Calculated properties

formula	symmetry	case	theory	remark	isotropic ⁶⁹Ga hyperfine coupling a [MHz]	axial ⁶⁹Ga hyperfine coupling b (A∥ = a + 2b) [MHz]
wurtzite GaN	P63mc	interstitial Rh, charge 0, spin 1/2, about C1 symmetry, nucleus: Ga with 3 N at 1.87 to 2.23 Å and 1 Rh at 2.21 Å, 2.21 Å from the atom with the most spin	PBEsol on HSE06 geometries	the isotropic part lacks core polarization	61.4	3.81
monoclinic gallium sesquioxide	-	complex formed by an indium atom occupying a gallium lattice site and a gallium vacancy defect, charge -1, spin 1, on the Ga site with 4 O at a mean 1.84 Å and the Ga site with 6 O at a mean 2.00 Å, about Cs symmetry, nucleus: Ga with 6 O at 1.97 to 2.00 Å, part of the defect, 3.78 Å from the atom with the most spin	HSE06	the isotropic part lacks core polarization	-1.75	0.37